First-principles data

According to PBEsol, Cs2SrSiO4 (space group P-3m1, trigonal) has a crystallographic density D_x of 5.397 g/cc, an average nearest-neighbor distance of 2.380 Å, a lattice parameter a of 3.349 Å, a unit-cell parameter c of 14.11 Å and a mean distance between the strontium site and the 6 closest atoms of 2.457 Å.